Calculated properties

[MACE-MPA-0 (machine-learned potential)] PbSc2B2O7 [R32]: C44 = 8.87 GPa, Poisson's ratio νH in the Hill approximation = 0.390, aggregate compressional wave velocity VP = 5.203 km/s, polycrystalline transverse sound velocity = 2.214 km/s, elastic Debye temperature θD = 288.7 K
[revPBE+D3(BJ)] monoclinic CdF8Zn3 [#12]: calculated smallest valence-to-conduction band gap at the same k-point = 3.179 eV
[MACE-MPA-0 (machine-learned potential)] tetragonal FeMnPdPt [#99]: V/N = 14.7 Å^3/atom
[optB88-vdW] orthorhombic AlAs2In2Sb [#44]: calculated energy band gap = 0.00 eV
[DFT-LDA] orthorhombic AsNi2P [#38], +1.5% uniaxial strain parallel to [010]: calculated energy band gap = 0.00 eV
[HSE06@PBE] CuAu-ordered AlGaN2, (110) in-plane biaxial strain of -0.5%: calculated energy band gap = 3.97 eV
[DFT (PBEsol)] Hf2Nb3CN4 [Cm], +3% shear strain between [001] and [010]: nearest-neighbor distance averaged over all atoms = 2.170 angstrom, shortest N–X distance (X in the first shell) = 2.154 angstrom, largest N–ligand distance in the first coordination shell = 2.367 angstrom
[DFT (PBEsol)] tetragonal KMnP [#129], at 8 GPa (remark: not the ground state): total magnetic moment per atom = 0.41 μB/atom
[DFT (PBE)] ZrMo2O8 [C2/c], +3% biaxial strain in the (010) plane: average electron effective mass = 1.50 m_e
[HSE06 hybrid DFT] orthorhombic CO6Si2 [#21]: calculated smallest valence-to-conduction band gap at the same k-point = 7.822 eV
[DFT-LDA] STe3V2, 2D slab: calculated energy band gap = 0.00 eV
[DFT-LDA] L12 NiPd3: V/N = 13.2 Å^3/atom